Relaxed structures from a DFT study of the reaction RuO4 → RuO3* + O* at a full inhibitor layer of iodoethane (bound by EtI → C2H5* + I*; 1.7 per nm²), less one molecule per cell, on bare TiN(100)

They can include metastable forms and reference structures, such as a clean host or a free molecule. Learned potentials proposed many of the starting structures, and made any amorphous part.

A slab (C6H15I3N80O4RuTi80), relaxed in r2SCAN+rVV10 with the first 80 atoms held:
189
Lattice="13.3585 0 0 0 13.3585 0 0 0 22.5" pbc="T T F"
N 0 0 6
N 6.679 0 6
Ti 4.676 0.668 6
Ti 11.355 0.668 6
N 2.672 1.336 6
N 9.351 1.336 6
Ti 0.668 2.004 6
Ti 7.347 2.004 6
N 5.343 2.672 6
N 12.023 2.672 6
Ti 3.34 3.34 6
Ti 10.019 3.34 6
N 1.336 4.008 6
N 8.015 4.008 6
Ti 6.011 4.676 6
Ti 12.691 4.676 6
N 4.008 5.343 6
N 10.687 5.343 6
Ti 2.004 6.011 6
Ti 8.683 6.011 6
N 0 6.679 6
N 6.679 6.679 6
Ti 4.676 7.347 6
Ti 11.355 7.347 6
N 2.672 8.015 6
N 9.351 8.015 6
Ti 0.668 8.683 6
Ti 7.347 8.683 6
N 5.343 9.351 6
N 12.023 9.351 6
Ti 3.34 10.019 6
Ti 10.019 10.019 6
N 1.336 10.687 6
N 8.015 10.687 6
Ti 6.011 11.355 6
Ti 12.691 11.355 6
N 4.008 12.023 6
N 10.687 12.023 6
Ti 2.004 12.691 6
Ti 8.683 12.691 6
Ti 0 0 8.112
Ti 6.679 0 8.112
N 4.676 0.668 8.112
N 11.355 0.668 8.112
Ti 2.672 1.336 8.112
Ti 9.351 1.336 8.112
N 0.668 2.004 8.112
N 7.347 2.004 8.112
Ti 5.343 2.672 8.112
Ti 12.023 2.672 8.112
N 3.34 3.34 8.112
N 10.019 3.34 8.112
Ti 1.336 4.008 8.112
Ti 8.015 4.008 8.112
N 6.011 4.676 8.112
N 12.691 4.676 8.112
Ti 4.008 5.343 8.112
Ti 10.687 5.343 8.112
N 2.004 6.011 8.112
N 8.683 6.011 8.112
Ti 0 6.679 8.112
Ti 6.679 6.679 8.112
N 4.676 7.347 8.112
N 11.355 7.347 8.112
Ti 2.672 8.015 8.112
Ti 9.351 8.015 8.112
N 0.668 8.683 8.112
N 7.347 8.683 8.112
Ti 5.343 9.351 8.112
Ti 12.023 9.351 8.112
N 3.34 10.019 8.112
N 10.019 10.019 8.112
Ti 1.336 10.687 8.112
Ti 8.015 10.687 8.112
N 6.011 11.355 8.112
N 12.691 11.355 8.112
Ti 4.008 12.023 8.112
Ti 10.687 12.023 8.112
N 2.004 12.691 8.112
N 8.683 12.691 8.112
N 0 0.008 10.248
N 6.681 0.004 10.233
Ti 4.711 0.684 10.248
Ti 11.309 0.652 10.22
N 9.349 1.345 10.232
Ti 0.686 2.04 10.214
N 5.344 2.675 10.228
N 12.016 2.671 10.247
Ti 3.342 3.336 10.235
Ti 9.982 3.354 10.236
N 1.341 4.011 10.239
N 8.012 4.003 10.238
Ti 6.046 4.657 10.238
Ti 12.696 4.685 10.227
N 10.689 5.338 10.238
Ti 1.988 6.004 10.234
Ti 8.681 5.978 10.222
N 13.355 6.681 10.243
Ti 11.345 7.317 10.228
Ti 4.65 7.353 10.225
N 2.669 8.009 10.228
N 9.348 8.01 10.246
Ti 0.698 8.667 10.23
Ti 7.332 8.651 10.213
N 12.027 9.34 10.249
Ti 3.339 9.999 10.227
Ti 10.031 10.047 10.213
N 1.335 10.687 10.24
Ti 5.987 11.395 10.23
Ti 12.679 11.354 10.21
Ti 2.042 12.683 10.227
Ti 8.678 12.734 10.232
N 2.68 1.334 10.258
Ti 7.351 2.003 10.343
N 4.014 5.341 10.253
N 6.673 6.674 10.273
N 5.346 9.36 10.254
N 8.008 10.692 10.251
N 4.009 12.025 10.272
N 10.68 12.025 10.259
Ti 12.05 2.68 12.223
Ti 4.002 5.366 12.241
Ti 9.348 8.019 12.233
Ti 1.337 10.679 12.244
Ti 8.034 10.667 12.231
Ti 13.355 13.338 12.228
N 4.644 0.657 12.309
N 11.374 0.67 12.344
Ti 2.642 1.327 12.27
N 0.654 2 12.323
N 7.341 1.993 12.309
N 3.335 3.35 12.332
N 10.064 3.361 12.308
N 5.987 4.715 12.31
N 12.703 4.669 12.326
N 8.696 6.027 12.335
Ti 13.353 6.683 12.26
N 4.645 7.353 12.318
N 11.348 7.361 12.329
N 0.657 8.682 12.34
N 7.357 8.706 12.294
Ti 5.341 9.342 12.259
Ti 12.01 9.376 12.254
N 3.331 9.998 12.31
N 10.005 9.995 12.3
N 6.019 11.339 12.345
N 12.72 11.35 12.285
N 1.979 12.695 12.328
N 8.704 12.654 12.308
N 1.998 6.007 12.36
Ti 10.698 11.991 12.417
Ti 6.667 6.716 12.451
Ti 3.974 12.021 12.473
Ti 1.339 3.999 12.566
Ti 10.696 5.351 12.551
Ti 2.664 8.023 12.583
Ti 9.426 1.326 12.693
Ti 5.294 2.693 12.687
Ti 8.022 4.059 12.682
Ti 6.671 13.284 12.693
Ru 7.403 2.076 14.285
O 6.788 0.13 14.395
O 9.323 1.431 14.416
O 5.445 2.675 14.408
O 8.031 3.985 14.418
C 10.99 5.448 14.64
H 13.076 6.143 14.599
H 1.589 1.496 14.699
C 1.424 3.676 14.659
C 2.596 8.141 14.68
H 3.151 2.354 14.872
H 3.575 8.575 14.932
H 1.418 9.968 14.923
H 0.388 3.739 15.022
H 11.123 4.404 14.954
H 11.875 7.392 15.022
C 2.085 2.384 15.121
H 1.95 4.546 15.078
H 10.026 5.762 15.062
C 12.12 6.333 15.133
H 2.613 7.113 15.066
I 6.583 7.089 15.129
I 10.973 11.521 15.106
H 0.502 8.483 15.182
I 3.815 11.977 15.151
C 1.479 8.947 15.326
H 2.035 2.237 16.205
H 12.376 6.172 16.186
H 1.631 9.075 16.403

A slab (C6H15I3N80O4RuTi80), relaxed in r2SCAN+rVV10 with the first 80 atoms held:
189
Lattice="13.3585 0 0 0 13.3585 0 0 0 22.5" pbc="T T F"
N 0 0 6
N 6.679 0 6
Ti 4.676 0.668 6
Ti 11.355 0.668 6
N 2.672 1.336 6
N 9.351 1.336 6
Ti 0.668 2.004 6
Ti 7.347 2.004 6
N 5.343 2.672 6
N 12.023 2.672 6
Ti 3.34 3.34 6
Ti 10.019 3.34 6
N 1.336 4.008 6
N 8.015 4.008 6
Ti 6.011 4.676 6
Ti 12.691 4.676 6
N 4.008 5.343 6
N 10.687 5.343 6
Ti 2.004 6.011 6
Ti 8.683 6.011 6
N 0 6.679 6
N 6.679 6.679 6
Ti 4.676 7.347 6
Ti 11.355 7.347 6
N 2.672 8.015 6
N 9.351 8.015 6
Ti 0.668 8.683 6
Ti 7.347 8.683 6
N 5.343 9.351 6
N 12.023 9.351 6
Ti 3.34 10.019 6
Ti 10.019 10.019 6
N 1.336 10.687 6
N 8.015 10.687 6
Ti 6.011 11.355 6
Ti 12.691 11.355 6
N 4.008 12.023 6
N 10.687 12.023 6
Ti 2.004 12.691 6
Ti 8.683 12.691 6
Ti 0 0 8.112
Ti 6.679 0 8.112
N 4.676 0.668 8.112
N 11.355 0.668 8.112
Ti 2.672 1.336 8.112
Ti 9.351 1.336 8.112
N 0.668 2.004 8.112
N 7.347 2.004 8.112
Ti 5.343 2.672 8.112
Ti 12.023 2.672 8.112
N 3.34 3.34 8.112
N 10.019 3.34 8.112
Ti 1.336 4.008 8.112
Ti 8.015 4.008 8.112
N 6.011 4.676 8.112
N 12.691 4.676 8.112
Ti 4.008 5.343 8.112
Ti 10.687 5.343 8.112
N 2.004 6.011 8.112
N 8.683 6.011 8.112
Ti 0 6.679 8.112
Ti 6.679 6.679 8.112
N 4.676 7.347 8.112
N 11.355 7.347 8.112
Ti 2.672 8.015 8.112
Ti 9.351 8.015 8.112
N 0.668 8.683 8.112
N 7.347 8.683 8.112
Ti 5.343 9.351 8.112
Ti 12.023 9.351 8.112
N 3.34 10.019 8.112
N 10.019 10.019 8.112
Ti 1.336 10.687 8.112
Ti 8.015 10.687 8.112
N 6.011 11.355 8.112
N 12.691 11.355 8.112
Ti 4.008 12.023 8.112
Ti 10.687 12.023 8.112
N 2.004 12.691 8.112
N 8.683 12.691 8.112
N 0 0.008 10.249
N 6.681 0.005 10.234
Ti 4.71 0.683 10.249
Ti 11.309 0.652 10.221
N 9.349 1.345 10.233
Ti 0.686 2.038 10.214
N 5.344 2.675 10.231
N 12.016 2.67 10.247
Ti 3.34 3.336 10.234
Ti 9.983 3.354 10.235
N 1.341 4.01 10.24
N 8.012 4.003 10.239
Ti 6.046 4.658 10.239
Ti 12.695 4.684 10.227
N 10.689 5.338 10.238
Ti 1.988 6.004 10.234
Ti 8.681 5.978 10.222
N 13.355 6.681 10.243
Ti 11.345 7.317 10.228
Ti 4.651 7.353 10.224
N 2.669 8.009 10.229
N 9.347 8.01 10.246
Ti 0.698 8.667 10.229
Ti 7.331 8.651 10.213
N 12.027 9.34 10.248
Ti 3.34 10 10.227
Ti 10.031 10.047 10.211
N 1.335 10.687 10.241
Ti 5.987 11.394 10.23
Ti 12.68 11.354 10.209
Ti 2.043 12.682 10.228
Ti 8.678 12.734 10.231
N 2.68 1.333 10.257
Ti 7.354 2.002 10.332
N 4.014 5.341 10.253
N 6.673 6.673 10.272
N 5.346 9.359 10.253
N 8.008 10.692 10.251
N 4.009 12.025 10.272
N 10.68 12.025 10.259
Ti 12.049 2.676 12.223
Ti 4.001 5.37 12.241
Ti 9.348 8.019 12.233
Ti 1.337 10.678 12.246
Ti 8.034 10.665 12.23
Ti 13.357 13.337 12.229
N 4.646 0.658 12.308
N 11.377 0.667 12.34
Ti 2.64 1.325 12.27
N 0.653 1.998 12.323
N 7.333 1.994 12.31
N 3.336 3.35 12.336
N 10.066 3.361 12.304
N 5.989 4.714 12.31
N 12.701 4.669 12.324
N 8.696 6.028 12.335
Ti 13.353 6.683 12.259
N 4.644 7.353 12.318
N 11.347 7.361 12.328
N 0.655 8.681 12.333
N 7.357 8.705 12.296
Ti 5.341 9.341 12.259
Ti 12.008 9.378 12.254
N 3.332 10 12.311
N 10.005 9.994 12.295
N 6.02 11.339 12.343
N 12.72 11.35 12.285
N 1.98 12.693 12.333
N 8.706 12.654 12.305
N 1.997 6.008 12.36
Ti 10.697 11.995 12.415
Ti 6.668 6.714 12.451
Ti 3.976 12.022 12.475
Ti 1.339 4.001 12.561
Ti 10.697 5.352 12.553
Ti 2.662 8.023 12.573
Ti 9.416 1.332 12.695
Ti 5.282 2.695 12.678
Ti 8.026 4.055 12.681
Ti 6.675 13.284 12.689
Ru 7.473 2.067 14.285
O 6.827 0.13 14.389
O 9.378 1.424 14.429
O 5.501 2.659 14.387
O 8.07 3.984 14.418
H 1.746 1.51 14.628
C 11.009 5.465 14.638
H 13.101 6.145 14.586
C 1.407 3.675 14.656
C 2.559 8.172 14.67
H 1.45 10.055 14.827
H 3.553 8.562 14.937
H 3.21 2.479 14.962
H 0.36 3.674 14.99
H 11.136 4.421 14.956
H 11.909 7.404 15.008
C 2.131 2.42 15.124
H 1.87 4.569 15.098
H 10.05 5.789 15.061
C 12.148 6.345 15.121
I 6.573 7.08 15.13
H 2.513 7.153 15.077
H 0.476 8.615 15.135
I 10.971 11.482 15.101
I 3.855 11.992 15.154
C 1.469 9.047 15.27
H 1.994 2.214 16.191
H 12.408 6.186 16.174
H 1.614 9.22 16.342

A slab (C6H15I3N80O4RuTi80), relaxed in r2SCAN+rVV10 with the first 80 atoms held:
189
Lattice="13.3585 0 0 0 13.3585 0 0 0 22.5" pbc="T T F"
N 0 0 6
N 6.679 0 6
Ti 4.676 0.668 6
Ti 11.355 0.668 6
N 2.672 1.336 6
N 9.351 1.336 6
Ti 0.668 2.004 6
Ti 7.347 2.004 6
N 5.343 2.672 6
N 12.023 2.672 6
Ti 3.34 3.34 6
Ti 10.019 3.34 6
N 1.336 4.008 6
N 8.015 4.008 6
Ti 6.011 4.676 6
Ti 12.691 4.676 6
N 4.008 5.343 6
N 10.687 5.343 6
Ti 2.004 6.011 6
Ti 8.683 6.011 6
N 0 6.679 6
N 6.679 6.679 6
Ti 4.676 7.347 6
Ti 11.355 7.347 6
N 2.672 8.015 6
N 9.351 8.015 6
Ti 0.668 8.683 6
Ti 7.347 8.683 6
N 5.343 9.351 6
N 12.023 9.351 6
Ti 3.34 10.019 6
Ti 10.019 10.019 6
N 1.336 10.687 6
N 8.015 10.687 6
Ti 6.011 11.355 6
Ti 12.691 11.355 6
N 4.008 12.023 6
N 10.687 12.023 6
Ti 2.004 12.691 6
Ti 8.683 12.691 6
Ti 0 0 8.112
Ti 6.679 0 8.112
N 4.676 0.668 8.112
N 11.355 0.668 8.112
Ti 2.672 1.336 8.112
Ti 9.351 1.336 8.112
N 0.668 2.004 8.112
N 7.347 2.004 8.112
Ti 5.343 2.672 8.112
Ti 12.023 2.672 8.112
N 3.34 3.34 8.112
N 10.019 3.34 8.112
Ti 1.336 4.008 8.112
Ti 8.015 4.008 8.112
N 6.011 4.676 8.112
N 12.691 4.676 8.112
Ti 4.008 5.343 8.112
Ti 10.687 5.343 8.112
N 2.004 6.011 8.112
N 8.683 6.011 8.112
Ti 0 6.679 8.112
Ti 6.679 6.679 8.112
N 4.676 7.347 8.112
N 11.355 7.347 8.112
Ti 2.672 8.015 8.112
Ti 9.351 8.015 8.112
N 0.668 8.683 8.112
N 7.347 8.683 8.112
Ti 5.343 9.351 8.112
Ti 12.023 9.351 8.112
N 3.34 10.019 8.112
N 10.019 10.019 8.112
Ti 1.336 10.687 8.112
Ti 8.015 10.687 8.112
N 6.011 11.355 8.112
N 12.691 11.355 8.112
Ti 4.008 12.023 8.112
Ti 10.687 12.023 8.112
N 2.004 12.691 8.112
N 8.683 12.691 8.112
N -0.001 0.01 10.245
N 6.685 0.003 10.232
Ti 4.72 0.683 10.236
Ti 11.312 0.66 10.223
N 2.681 1.334 10.248
N 9.351 1.346 10.239
Ti 0.677 2.044 10.215
N 5.345 2.674 10.228
Ti 3.345 3.337 10.233
Ti 9.991 3.352 10.25
N 1.338 4.01 10.242
N 8.016 4.003 10.239
Ti 6.045 4.654 10.241
Ti 12.694 4.68 10.23
N 10.688 5.34 10.243
Ti 1.993 5.998 10.226
Ti 8.682 5.982 10.23
N 0 6.682 10.237
Ti 11.342 7.317 10.223
Ti 4.654 7.351 10.221
N 2.67 8.007 10.228
N 9.35 8.01 10.25
Ti 7.342 8.649 10.224
Ti 0.703 8.676 10.221
N 12.029 9.342 10.244
Ti 3.344 9.999 10.221
Ti 10.027 10.043 10.218
N 1.336 10.689 10.237
Ti 5.993 11.393 10.233
Ti 12.677 11.359 10.208
Ti 2.04 12.68 10.215
Ti 8.679 12.732 10.238
N 12.015 2.672 10.253
N 4.016 5.339 10.253
N 6.675 6.673 10.274
N 5.351 9.357 10.256
N 8.01 10.69 10.256
N 4.012 12.023 10.268
N 10.68 12.027 10.26
Ti 7.35 2.001 10.351
Ti 2.649 1.32 12.24
Ti 4.003 5.362 12.244
Ti 0.009 6.694 12.243
Ti 12.018 9.377 12.243
Ti 1.348 10.69 12.242
Ti 8.032 10.667 12.24
Ti 13.356 13.34 12.225
N 4.641 0.649 12.303
N 11.377 0.672 12.349
N 0.675 1.991 12.319
N 7.357 2.003 12.314
Ti 12.059 2.683 12.256
N 3.322 3.345 12.35
N 10.068 3.368 12.333
N 5.983 4.704 12.304
N 12.694 4.687 12.331
N 1.998 5.998 12.342
N 8.685 6.024 12.338
N 4.638 7.356 12.298
N 11.376 7.368 12.305
Ti 9.361 8.017 12.26
N 0.664 8.696 12.322
N 7.358 8.699 12.321
Ti 5.34 9.337 12.263
N 3.336 9.991 12.306
N 10.014 9.996 12.308
N 12.724 11.352 12.288
N 1.979 12.7 12.292
N 8.702 12.653 12.312
N 6.013 11.336 12.353
Ti 3.977 12.02 12.44
Ti 10.703 11.988 12.424
Ti 6.661 6.717 12.451
Ti 2.664 8.025 12.546
Ti 1.34 3.996 12.563
Ti 10.72 5.36 12.552
Ti 9.433 1.317 12.696
Ti 5.29 2.68 12.703
Ti 8.017 4.074 12.682
Ti 6.664 13.293 12.704
Ru 7.278 2.008 14.292
O 6.701 0.064 14.425
O 9.23 1.404 14.402
O 5.351 2.636 14.434
O 7.938 3.925 14.403
H 12.255 3.217 14.58
C 10.694 5.733 14.636
H 0.441 6.894 14.63
H 9.336 7.459 14.575
C 2.405 7.89 14.638
C 1.03 3.773 14.652
H 0.011 1.864 14.922
H 3.056 7.057 14.94
H 11.043 7.87 14.92
H 0.94 4.797 15.037
H 9.99 4.97 14.995
C 13.198 2.93 15.09
H 1.96 3.368 15.072
H 11.681 5.491 15.052
I 6.319 6.987 15.127
C 10.263 7.121 15.082
H 0.397 8.608 15.074
H 2.853 8.798 15.064
I 10.965 11.585 15.118
I 3.516 11.933 15.12
C 0.993 7.697 15.164
H 9.987 7.167 16.14
H 12.952 3.043 16.151
H 0.963 7.389 16.215

A slab (C6H15I3N80O4RuTi80), relaxed in r2SCAN+rVV10 with the first 80 atoms held:
189
Lattice="13.3585 0 0 0 13.3585 0 0 0 22.5" pbc="T T F"
N 0 0 6
N 6.679 0 6
Ti 4.676 0.668 6
Ti 11.355 0.668 6
N 2.672 1.336 6
N 9.351 1.336 6
Ti 0.668 2.004 6
Ti 7.347 2.004 6
N 5.343 2.672 6
N 12.023 2.672 6
Ti 3.34 3.34 6
Ti 10.019 3.34 6
N 1.336 4.008 6
N 8.015 4.008 6
Ti 6.011 4.676 6
Ti 12.691 4.676 6
N 4.008 5.343 6
N 10.687 5.343 6
Ti 2.004 6.011 6
Ti 8.683 6.011 6
N 0 6.679 6
N 6.679 6.679 6
Ti 4.676 7.347 6
Ti 11.355 7.347 6
N 2.672 8.015 6
N 9.351 8.015 6
Ti 0.668 8.683 6
Ti 7.347 8.683 6
N 5.343 9.351 6
N 12.023 9.351 6
Ti 3.34 10.019 6
Ti 10.019 10.019 6
N 1.336 10.687 6
N 8.015 10.687 6
Ti 6.011 11.355 6
Ti 12.691 11.355 6
N 4.008 12.023 6
N 10.687 12.023 6
Ti 2.004 12.691 6
Ti 8.683 12.691 6
Ti 0 0 8.112
Ti 6.679 0 8.112
N 4.676 0.668 8.112
N 11.355 0.668 8.112
Ti 2.672 1.336 8.112
Ti 9.351 1.336 8.112
N 0.668 2.004 8.112
N 7.347 2.004 8.112
Ti 5.343 2.672 8.112
Ti 12.023 2.672 8.112
N 3.34 3.34 8.112
N 10.019 3.34 8.112
Ti 1.336 4.008 8.112
Ti 8.015 4.008 8.112
N 6.011 4.676 8.112
N 12.691 4.676 8.112
Ti 4.008 5.343 8.112
Ti 10.687 5.343 8.112
N 2.004 6.011 8.112
N 8.683 6.011 8.112
Ti 0 6.679 8.112
Ti 6.679 6.679 8.112
N 4.676 7.347 8.112
N 11.355 7.347 8.112
Ti 2.672 8.015 8.112
Ti 9.351 8.015 8.112
N 0.668 8.683 8.112
N 7.347 8.683 8.112
Ti 5.343 9.351 8.112
Ti 12.023 9.351 8.112
N 3.34 10.019 8.112
N 10.019 10.019 8.112
Ti 1.336 10.687 8.112
Ti 8.015 10.687 8.112
N 6.011 11.355 8.112
N 12.691 11.355 8.112
Ti 4.008 12.023 8.112
Ti 10.687 12.023 8.112
N 2.004 12.691 8.112
N 8.683 12.691 8.112
N 0.001 0.008 10.248
N 6.68 0 10.234
Ti 4.702 0.683 10.246
Ti 11.311 0.65 10.213
N 9.349 1.344 10.242
Ti 0.683 2.041 10.216
N 5.343 2.676 10.234
N 12.019 2.67 10.24
Ti 3.338 3.335 10.229
Ti 10.005 3.356 10.232
N 1.34 4.013 10.239
Ti 6.027 4.671 10.23
Ti 12.695 4.687 10.226
N 4.009 5.344 10.247
N 10.689 5.339 10.233
Ti 1.992 6.005 10.235
Ti 8.691 6.004 10.218
N 13.356 6.683 10.245
Ti 11.343 7.314 10.229
Ti 4.653 7.356 10.225
N 2.67 8.01 10.229
N 9.349 8.018 10.24
Ti 7.332 8.649 10.221
Ti 0.7 8.669 10.231
N 12.028 9.34 10.249
Ti 3.34 10 10.227
Ti 10.028 10.044 10.219
N 1.336 10.687 10.242
Ti 5.992 11.401 10.235
Ti 12.678 11.355 10.211
Ti 2.043 12.682 10.231
Ti 8.684 12.726 10.234
N 2.677 1.334 10.257
Ti 7.342 1.973 10.268
N 8.009 3.994 10.281
N 6.674 6.675 10.27
N 5.348 9.362 10.254
N 8.008 10.691 10.253
N 4.009 12.025 10.272
N 10.681 12.023 10.259
Ti 12.046 2.684 12.22
Ti 4.008 5.368 12.238
Ti 9.345 8.008 12.233
Ti 1.34 10.682 12.244
Ti 8.026 10.677 12.236
Ti 13.353 13.339 12.228
N 4.649 0.671 12.303
N 11.375 0.67 12.335
Ti 2.644 1.329 12.27
N 0.653 2 12.323
N 7.337 1.971 12.3
N 3.332 3.353 12.324
N 10.044 3.367 12.312
Ti 8.015 4.044 12.35
N 6.002 4.7 12.298
N 12.702 4.671 12.329
N 8.694 6.004 12.344
Ti 13.35 6.682 12.258
N 4.653 7.357 12.324
N 11.348 7.358 12.338
N 0.659 8.682 12.343
N 7.352 8.702 12.324
Ti 5.342 9.342 12.254
Ti 12.011 9.376 12.251
N 3.334 10.004 12.31
N 10.005 9.995 12.304
N 12.719 11.347 12.291
N 6.025 11.351 12.345
N 1.983 12.697 12.333
N 8.704 12.664 12.307
N 1.998 6.01 12.36
Ti 10.699 11.996 12.423
Ti 6.674 6.698 12.463
Ti 3.995 12.025 12.466
Ti 5.289 2.719 12.648
Ti 1.342 4.001 12.562
Ti 10.685 5.347 12.561
Ti 2.665 8.023 12.579
Ti 9.438 1.335 12.656
Ti 6.687 13.354 12.687
O 6.84 0.38 14.353
O 9.295 1.493 14.368
Ru 7.468 2.365 14.42
O 5.479 2.731 14.37
H 13.023 6.117 14.642
H 1.613 1.488 14.684
C 1.441 3.669 14.655
C 10.947 5.397 14.656
C 2.617 8.143 14.679
H 3.175 2.351 14.851
H 3.593 8.584 14.93
H 1.435 9.966 14.938
H 0.407 3.724 15.023
H 11.106 4.353 14.96
C 2.11 2.376 15.106
H 1.965 4.538 15.077
H 9.98 5.689 15.09
H 2.642 7.114 15.063
H 11.809 7.353 15.056
I 10.944 11.596 15.116
C 12.062 6.296 15.168
I 6.608 6.792 15.151
H 0.521 8.477 15.18
I 3.896 11.979 15.15
C 1.497 8.942 15.331
O 7.894 3.564 15.514
H 2.069 2.223 16.19
H 12.302 6.132 16.224
H 1.645 9.057 16.41

A slab (C6H15I3N80O4RuTi80), relaxed in r2SCAN+rVV10 with the first 80 atoms held:
189
Lattice="13.3585 0 0 0 13.3585 0 0 0 22.5" pbc="T T F"
N 0 0 6
N 6.679 0 6
Ti 4.676 0.668 6
Ti 11.355 0.668 6
N 2.672 1.336 6
N 9.351 1.336 6
Ti 0.668 2.004 6
Ti 7.347 2.004 6
N 5.343 2.672 6
N 12.023 2.672 6
Ti 3.34 3.34 6
Ti 10.019 3.34 6
N 1.336 4.008 6
N 8.015 4.008 6
Ti 6.011 4.676 6
Ti 12.691 4.676 6
N 4.008 5.343 6
N 10.687 5.343 6
Ti 2.004 6.011 6
Ti 8.683 6.011 6
N 0 6.679 6
N 6.679 6.679 6
Ti 4.676 7.347 6
Ti 11.355 7.347 6
N 2.672 8.015 6
N 9.351 8.015 6
Ti 0.668 8.683 6
Ti 7.347 8.683 6
N 5.343 9.351 6
N 12.023 9.351 6
Ti 3.34 10.019 6
Ti 10.019 10.019 6
N 1.336 10.687 6
N 8.015 10.687 6
Ti 6.011 11.355 6
Ti 12.691 11.355 6
N 4.008 12.023 6
N 10.687 12.023 6
Ti 2.004 12.691 6
Ti 8.683 12.691 6
Ti 0 0 8.112
Ti 6.679 0 8.112
N 4.676 0.668 8.112
N 11.355 0.668 8.112
Ti 2.672 1.336 8.112
Ti 9.351 1.336 8.112
N 0.668 2.004 8.112
N 7.347 2.004 8.112
Ti 5.343 2.672 8.112
Ti 12.023 2.672 8.112
N 3.34 3.34 8.112
N 10.019 3.34 8.112
Ti 1.336 4.008 8.112
Ti 8.015 4.008 8.112
N 6.011 4.676 8.112
N 12.691 4.676 8.112
Ti 4.008 5.343 8.112
Ti 10.687 5.343 8.112
N 2.004 6.011 8.112
N 8.683 6.011 8.112
Ti 0 6.679 8.112
Ti 6.679 6.679 8.112
N 4.676 7.347 8.112
N 11.355 7.347 8.112
Ti 2.672 8.015 8.112
Ti 9.351 8.015 8.112
N 0.668 8.683 8.112
N 7.347 8.683 8.112
Ti 5.343 9.351 8.112
Ti 12.023 9.351 8.112
N 3.34 10.019 8.112
N 10.019 10.019 8.112
Ti 1.336 10.687 8.112
Ti 8.015 10.687 8.112
N 6.011 11.355 8.112
N 12.691 11.355 8.112
Ti 4.008 12.023 8.112
Ti 10.687 12.023 8.112
N 2.004 12.691 8.112
N 8.683 12.691 8.112
N 0 0.008 10.248
N 6.681 0.005 10.235
Ti 4.71 0.683 10.248
Ti 11.309 0.652 10.22
N 9.349 1.345 10.232
Ti 0.686 2.039 10.214
N 5.345 2.675 10.229
N 12.016 2.67 10.247
Ti 3.341 3.336 10.233
Ti 9.983 3.354 10.235
N 1.341 4.01 10.24
N 8.012 4.003 10.239
Ti 6.046 4.658 10.238
Ti 12.695 4.684 10.227
N 10.69 5.338 10.238
Ti 1.987 6.004 10.234
Ti 8.681 5.978 10.222
N 13.355 6.681 10.243
Ti 11.345 7.316 10.228
Ti 4.65 7.354 10.224
N 2.669 8.009 10.229
N 9.348 8.01 10.246
Ti 0.698 8.667 10.229
Ti 7.332 8.651 10.213
N 12.027 9.34 10.248
Ti 3.34 10 10.227
Ti 10.031 10.047 10.211
N 1.335 10.687 10.241
Ti 5.987 11.394 10.229
Ti 12.679 11.355 10.21
Ti 2.042 12.682 10.227
Ti 8.678 12.734 10.232
N 2.68 1.333 10.257
Ti 7.352 2.003 10.337
N 4.014 5.341 10.253
N 6.673 6.674 10.273
N 5.346 9.359 10.253
N 8.008 10.692 10.251
N 4.009 12.025 10.272
N 10.68 12.025 10.258
Ti 12.049 2.679 12.223
Ti 4.001 5.369 12.24
Ti 9.349 8.02 12.233
Ti 1.337 10.678 12.245
Ti 8.035 10.666 12.231
Ti 13.356 13.338 12.228
N 4.645 0.658 12.308
N 11.375 0.669 12.343
Ti 2.642 1.325 12.269
N 0.654 1.999 12.323
N 7.337 1.993 12.31
N 3.336 3.35 12.331
N 10.066 3.361 12.306
N 5.988 4.715 12.309
N 12.702 4.668 12.326
N 8.696 6.029 12.335
Ti 13.353 6.682 12.259
N 4.644 7.353 12.317
N 11.348 7.361 12.328
N 0.655 8.681 12.335
N 7.357 8.705 12.295
Ti 5.341 9.341 12.259
Ti 12.008 9.376 12.253
N 3.331 9.999 12.311
N 10.005 9.994 12.297
N 6.02 11.339 12.344
N 12.719 11.35 12.287
N 1.979 12.694 12.331
N 8.705 12.654 12.306
N 1.997 6.008 12.359
Ti 10.697 11.992 12.416
Ti 6.668 6.715 12.451
Ti 3.974 12.021 12.474
Ti 1.339 3.998 12.563
Ti 10.696 5.352 12.553
Ti 2.663 8.023 12.575
Ti 9.422 1.329 12.693
Ti 5.287 2.696 12.682
Ti 8.023 4.055 12.682
Ti 6.67 13.282 12.687
Ru 7.436 2.085 14.285
O 6.804 0.142 14.386
O 9.347 1.433 14.42
O 5.469 2.67 14.397
O 8.05 3.994 14.42
C 11.006 5.461 14.639
H 13.095 6.154 14.59
C 1.441 3.675 14.656
C 2.571 8.16 14.672
H 1.479 1.493 14.757
H 3.099 2.256 14.796
H 3.561 8.563 14.934
H 1.442 10.027 14.862
H 0.416 3.782 15.039
H 11.141 4.417 14.954
H 11.895 7.406 15.011
C 2.054 2.358 15.115
H 2.012 4.524 15.06
H 10.045 5.776 15.064
C 12.139 6.347 15.125
H 2.545 7.137 15.072
I 6.572 7.089 15.129
I 10.96 11.495 15.104
H 0.485 8.572 15.151
I 3.841 11.987 15.153
C 1.473 9.013 15.29
H 2.083 2.25 16.204
H 12.399 6.19 16.177
H 1.62 9.169 16.364
